First-principles data

AlRuTa in P-62m was studied in GGA-PBEsol, where its intrinsic resistivity at 300 K equals 110.1 μΩ-cm.

Within r²SCAN, Ru2SrSiP in I4mm is found to have an intrinsic resistivity at 300 K of 21.6 μΩ-cm.